We ran r2SCAN on a near-interface O vacancy complexed with 2 H atoms at a-Al₂O₃/β-Ga₂O₃(-201) (at a depth of 3.3 Å inside the β-Ga₂O₃, measured from interface 1) (remark: one site in one model; shallow levels aren't counted; the passivant doesn't stay bonded at the defect; includes a wider rearrangement of the stack; its depth differs with its charge) and found that its thermodynamically stable charge state with Fermi level at the valence band edge of β-Ga₂O₃ is 4 e and its stable charge with the Fermi level at the CBM of β-Ga₂O₃ is 2 e.